At the DFT-HSE06 level, interstitial Pt in zinc-blende AsGa (F-43m) (charge +1, spin 1/2, about C1 symmetry, nucleus: Ga with 4 As at 2.41 to 2.75 Å and 1 Pt at 2.49 Å, 2.75 Å from the atom with the most spin) shows a net unpaired spin inside the atomic Voronoi polyhedron of 0.004 electrons, a local s-channel spin population (PAW-sphere projection) of -0.003 electrons, a site-projected net spin of p character (PAW sphere) of -0.010 electrons and a d-projected spin magnetization within the atom's PAW sphere of 0.010 electrons.

According to r2SCAN + T-matrix and Boltzmann transport, As incorporated on the N sublattice in hexagonal InN (neutral point defects, number density 1·10²⁰ cm⁻³) (remark: this method missed its lab check) has an average defect scattering rate of 0.5 THz phonons from mass contrast alone of 0.0057 ns⁻¹, an average defect scattering rate of 1 THz phonons from mass contrast alone of 0.096 ns⁻¹, an average defect scattering rate of 1.5 THz phonons from mass contrast alone of 0.54 ns⁻¹, an average defect scattering rate of 2 THz phonons from mass contrast alone of 2.2 ns⁻¹, an average defect scattering rate of 3 THz phonons from mass contrast alone of 8.6 ns⁻¹ and an average defect scattering rate of 4 THz phonons from mass contrast alone of 5.1 ns⁻¹.

According to PBEsol on r2SCAN geometries, Sb incorporated on the Si sublattice in Pd<sub>2</sub>Si (P-62m) (most stable of the symmetry-inequivalent sites, chemical-potential limits from the pure elements or the onset of spontaneous vacancies, other compounds neglected) (remark: not checked against measurements) has a solution energy of Sb under Pd-rich conditions, relative to bulk Sb of -1.35 eV and a solution energy of Sb under Si-rich conditions, relative to bulk Sb of 0.95 eV.

According to PBEsol on rescaled r2SCAN geometries, a pair of substitutional manganese (replacing aluminum) and interstitial nitrogen atoms in Al (Fm-3m) (supercell size: 108 sites) (remark: not checked against measurements; may not be converged with the k-mesh) has a binding energy (most stable structure identified, positive for attraction and negative for repulsion) of 0.067 eV.

According to r2SCAN on HSE06 geometries, Al on Zr's site next to N on O's site in monoclinic ZrO2 (P21/c) (charge -1, spin 1/2, on the O site with 3 Zr at a mean 2.09 Å, about C1 symmetry, nucleus: Zr with 6 O at 2.04 to 2.29 Å and 1 N at 2.20 Å, 2.2 Å from the atom with the most spin) (remark: this charge is never the stable one) has a ⁹¹Zr quadrupole coupling constant C<sub>Q</sub> of -22.8 MHz and a net unpaired spin inside the atomic Voronoi polyhedron of -0.002 electrons.

According to LAK on r2SCAN geometries, an O atom (bonded to 2 In and 1 Ga; 4.00 Å from the defect) at an O vacancy holding one H (charge -1; as H on metal; the missing O was bonded to 1 In, 1 Ga and 2 Zn; nearest metals Zn at 1.6 Å, Ga at 1.7 Å, Zn at 2.0 Å, In at 2.6 Å and Zn at 3.2 Å) in amorphous In-Ga-Zn oxide (In:Ga:Zn = 4:2:3) (remark: such values missed their lab check; a learned potential made the glass; it may ionize in a larger cell; metals trap two of the electrons, and in HSE06 such forms are almost never as stable as charge +1) has a C_Q(¹⁷O) of 4.41 MHz.

At the r2SCAN+rVV10 on rev-vdW-DF2 geometries level, an ordered monolayer of the amine C6H7N (R-NH2 → RNH2*, R = phenyl) on adsorbate-free Pt(111) surface (3.75 molecules/nm², 1 per cell) (remark: not checked against measurements) shows an energy of reaction per attached molecule starting from the unfunctionalised substrate and the gas (negative if downhill) of -1.39 eV and a work function of the surface without the monolayer of 5.85 eV.

According to r2SCAN on HSE06 geometries, a complex of a N-site vacancy and C incorporated on the B sublattice in h-BN (P6<sub>3</sub>/mmc) (at the measured lattice, charge +1, spin 1/2, about C2v symmetry, nucleus: N with 1 C at 1.32 Å and 2 B at 1.48 to 1.50 Å, 1.32 Å from the atom with the most spin, mean of 2 alike) (remark: in a test radical the isotropic part was over 25% off the all-electron value) has an isotropic ¹⁴N hfcc of 12.5 MHz and an axial part b of the ¹⁴N hyperfine interaction (A∥ = a<sub>iso</sub> + 2b) of 3.29 MHz.

According to DFT-r2SCAN, BP (F-43m) at 6.25% S occupancy of the P site (2.7×10²¹ S atoms per cm³) (non-SOC calculation, ordered array of neutral impurities, host at its undoped r2SCAN lattice constants) (remark: not checked against measurements) has a rigid-band E<sub>F</sub> − E<sub>CBM</sub> of the pure host at equal electron concentration of 0.468 eV and a Fermi-level density of states N(E<sub>F</sub>) for the same number of electrons in rigid host bands of 9.4e+21 per eV per cm³.

According to RPBE ΔSCF on r2SCAN+rVV10 geometries, an O atom (bonded to C and Hf) of intact adsorbed Hf(OtBu)4 on bare Mo(110) slab (adsorbate coverage of 0.65 per nm²) (remark: its lab check passed, but had no case like this) has a binding energy of the O 1s photoemission line (zero at the Fermi level, calibrated using one measured line) of 531.05 eV.

At the ωB97X-D3(BJ) level, a gas-phase ligand-exchange intermediate (reactants TaI<sub>5</sub> + BCl<sub>3</sub>, products TaClI<sub>4</sub> + BCl<sub>2</sub>I) (singlet state, old and new bonds both present) shows a B-I bond distance (bond that forms during the reaction) of 2.33 Å and a MBO(B–I) for the bond formed during the reaction of 0.75.

At the HSE06 ΔSCF on r2SCAN geometries level, an In atom (neighbours O at 2.02, 2.06, 2.10, 2.16 and 2.28 Å; nearest metal Ga at 3.11 Å; 2.38 Å from the defect) at an O vacancy (charge +2; the missing O was bonded to 1 In and 2 Ga; nearest metals In at 2.4 Å, Ga at 2.5 Å, Ga at 2.6 Å, Ga at 2.8 Å and Ga at 3.2 Å) in amorphous In-Ga oxide (In:Ga = 1:2) (remark: not checked against measurements; a learned potential made the glass; includes a lasting rearrangement of the glass; without the cell's charged background, about 0.2 eV higher per unit of positive charge) shows a ΔBE(In 3d) relative to the In mean in the defect-free film of -0.15 eV.

At the DFT-r2SCAN level, Re on Si's site at the 90° Shockley partial in Si (Fd-3m) (Burgers vector 1/6⟨112⟩, line along ⟨110⟩, glide plane (111), core structure: glide set, with the single-period reconstruction, one defect per 15.4 Å of line) (remark: this method missed its lab check) shows a binding energy to the dislocation (positive = attractive) at a Fermi level 0.08 eV above the VBM of 1.24 eV and a binding energy to the dislocation (positive = attractive) at a Fermi level 0.59 eV above the VBM of 1.09 eV.

According to rev-vdW-DF2 with HSE06 band edges, vanadium incorporated on the Ti sublattice in rhombohedral BaO<sub>3</sub>Ti (using elemental reference phases for the atomic chemical potentials) (remark: not checked against measurements) has a formation energy with the Fermi level at midgap of 1.65 eV and a thermodynamically stable charge state at E<sub>F</sub> = E<sub>VBM</sub> + E<sub>g</sub>/2 of 1 e.

At the RPBE//rev-vdW-DF2 level, SiHCl<sub>3</sub>* on NbSi<sub>2</sub>(10-12) (Si-terminated) with 16.3 F per nm² pre-adsorbed (lateral cell area: 1.53 nm²) (remark: the same calculation in rev-vdW-DF2 missed its lab check on clean surfaces; the surface itself rearranges; an adsorbed state may be short-lived; the layer has a lower arrangement that the search missed; may include a further rebuilding of the surface) shows a change in E<sub>ads</sub> with respect to the pristine surface (positive = less strongly bound) of -0.06 eV.

At the r2SCAN+rVV10 level, a single Ni adatom at a triangular-microfacet step edge (B step) on the (0001) face of Ru (remark: this method missed its lab check on barriers; the program warned about an electronic state; the slab's magnetism may be an artefact) shows an upper-terrace diffusion barrier (hopping) of 0.270 eV, an E<sub>a</sub> for hopping along the step foot of 0.496 eV, a descent saddle-point energy for the hop mechanism, relative to the upper-edge adsorption site of 0.577 eV, an Ehrlich–Schwöbel barrier via hopping (saddle-point energy at the step minus that on the terrace) of 0.435 eV, a step-descent barrier by exchange, from the upper step edge of 0.814 eV and an additional step-edge barrier for exchange descent, taken as descent saddle energy minus terrace saddle energy of 0.673 eV.